* β-phase ZrF4(100), ligand transfer F* + Al(CH3)3 → CH3* + AlF(CH3)2, which hands CH3 to a top Zr atom (originally bonded to 6 F; already with 2 CH3 in place of as many F), 1.54 nm² cell: r2SCAN+rVV10 (remark: the ligand ends on another atom) product-state C-Zr distance between the atoms intended to bond 3.89 angstrom